With PBE, we obtain for cubic O₃PbTi (started as Pmmm) an energy of formation of -2.27 eV/atom. Experiment gives O3PbTi (macedonite, P4mm) a formation enthalpy of -1198.7 kJ/mol, or -2.4847 eV/atom (298.15 K).
With PBE+D3, we obtain for As₂GaIn₄P₃ (R3m) an energy of formation of -0.25 eV/atom.
Calculations on Ba₂O₆PbZr (P4/mmm) with TPSS (remark: doubtful: it includes the strain energy of another functional's geometry) yield an energy of formation of -2.55 eV/atom.
Calculations on Al₃Co₃Nb₂ (P-4m2) with PBEsol yield an energy of formation of -0.21 eV/atom.
With WC, we obtain for Mg6ZnO7 (R-3m) (remark: doubtful: it includes the strain energy of another functional's geometry) an energy of formation of -2.77 eV/atom.
With PBEsol, we obtain for Al2SnO5 (Pnma) an energy of formation of -2.43 eV/atom.
Calculations on Cl₄Ti (C2/c) with RPBE (remark: doubtful: it includes the strain energy of another functional's geometry) yield an energy of formation of -1.49 eV/atom.
Calculations on Hf3S4Se2 (P-3m1) with PET-OMAD-S (machine-learned potential) (remark: doubtful: it includes the strain energy of another functional's geometry) yield an energy of formation of -1.50 eV/atom.
With PBEsol, we obtain for GaMn₂Ni₄Tl (R-3m) an energy of formation of -0.06 eV/atom.
Calculations on high-temperature tetragonal NbO₅P (started as P4/nmm) with MACE-MPA-0+D3(BJ) (machine-learned potential) yield an energy of formation of -2.61 eV/atom.
With PET-OMat-S (machine-learned potential), we obtain for FeCo2NiB2 (Cm) an energy of formation of -0.26 eV/atom.
With MACE-MPA-0+D3(BJ) (machine-learned potential), we obtain for Se₂Te₃Zn₅ (Cm) an energy of formation of -0.49 eV/atom.
Calculations on H2O (P42nm) with LDA yield an energy of formation of -1.33 eV/atom. In experiments on H2O (ice I (hexagonal), P63/mmc), the formation enthalpy is -292.72 kJ/mol (273 K).
Calculations on Cs2Co3N2S (P6/mmm) with revPBE (remark: doubtful: it includes the strain energy of another functional's geometry) yield an energy of formation of 0.41 eV/atom.
With PBEsol, we obtain for ZrHf3Si4 (Cmc21) (Cmc21 order with 40% unlike pairs) an energy of formation of -0.93 eV/atom.
Calculations on BSbO4 (I41/amd) with PBEsol yield an energy of formation of -1.79 eV/atom.
Calculations on AlBNP (P-6m2) with rVV10 yield an energy of formation of -0.54 eV/atom.
Calculations on AgPd₂Sn (R3m) with PBE (remark: doubtful: it includes the strain energy of another functional's geometry) yield an energy of formation of -0.28 eV/atom.
With AM05, we obtain for InN₈Sc₃Y₄ (P2/m) (remark: doubtful: it includes the strain energy of another functional's geometry) an energy of formation of -1.76 eV/atom.
Calculations on CMoV (P3m1) with vdW-DF-C09 yield an energy of formation of -0.40 eV/atom.
Calculations on Ge₇Si₄Sn₅ (P3m1) with PBEsol yield an energy of formation of 0.11 eV/atom.
With vdW-DF-cx, we obtain for NbSbSr₂Te₆ (P-3m1) (remark: doubtful: it includes the strain energy of another functional's geometry) an energy of formation of -0.59 eV/atom.
With MACE-MPA-0 (machine-learned potential), we obtain for CaO₈PbPt₆ (Pm-3) an energy of formation of -0.92 eV/atom.
With PET-OMAD-S (machine-learned potential), we obtain for Se₆TaTi₂ (C2/m) (remark: doubtful: it includes the strain energy of another functional's geometry) an energy of formation of -1.04 eV/atom.